Q: What does r²SCAN give for the 193Ir Mössbauer spectrum of K2FeIrO6 in Fm-3m?
A: The Ir isomer shift relative to Ir metal is 1.32 mm/s.

Task: estimate the r²SCAN result for the 193Ir Mössbauer resonance in InIr2B2 in I4/mmm.
Answer: Ir isomer shift relative to Ir metal -0.15 mm/s